{"formula": "underdense amorphous InGaZnO4 of density 5.24 g/cm³", "case": "O atom (bonded to 2 In, 1 Ga and 1 Zn at 1.91 to 2.16 Å), undefected host, quenched structure no. 6", "xc": "LAK on r2SCAN geometries", "remark": "such values missed their lab check; a learned potential made the glass", "quadrupole coupling C_Q of ¹⁷O [MHz]": -1.99}